Computed values

According to r²SCAN, rock-salt YTe (space group Fm-3m) (no spin) has a formation enthalpy of -1.52 eV atom⁻¹.

At the r2SCAN+rVV10, without spin-orbit coupling, averaged at 300 K, over all directions level, NaBaBi(BO₃)₂ (space group P-1) shows an average hole effective mass of 6.72 m₀.

At the RPBE level, the (001) face of CrMn₄Si₂ (space group P4/nmm) (slab: large) shows an adsorption energy of atomic carbon at the GGA-RPBE level of 2.05 eV, an adsorption energy of atomic oxygen at the GGA-RPBE level of -0.31 eV and a RPBE adsorption energy difference E_ads(C) − E_ads(O) of 2.36 eV.

According to r²SCAN, Cs₃InTa₂F₁₄ (space group P2₁/m) has a net magnetic moment μ of 0.00 μB/atom.

According to HSE, copper molybdate-III has a calculated band gap of 3.34 eV.

At the r²SCAN level, Li₅TlO₄ (space group P4₂/nmc) shows a compression modulus of 85 GPa.

According to the study of adsorption in HSE06+D4 (starting from r2SCAN+rVV10's structures), the (10-1) face of PSeBr (space group P2₁/c) has an adsorption energy E_ads of CO calculated using HSE06 with the D4 dispersion correction of -0.13 eV.

According to r²SCAN, Mg₁₆Hf₁₅CrB₆₄ (space group P6/mmm) (nonmagnetic calculation) has a theoretical density of 6.76 g/cm^3, a crystal binding energy relative to isolated atoms of 6.01 eV atom⁻¹ and a total DOS at the Fermi energy of 0.123 per eV per atom.

At the LDA level, La7Hf (space group Fm-3m) shows a theoretical density of 7.95 g/cm^3, a signed distance to the hull of all other phases (positive above) of 105 meV atom⁻¹ and a total DOS at the Fermi energy of 1.75 per eV per atom.

According to r²SCAN, Cr3Ru2InGe (space group P4/nmm) has a compression modulus of 109 GPa.

According to r2SCAN+rVV10, cobalt phosphoselenide (space group Pbca) has a compression modulus of 146 GPa.

At the r2SCAN+rVV10 level, the (11-1) face of BaCuN (space group C2/c) shows an E_surf of 0.97 J/m2.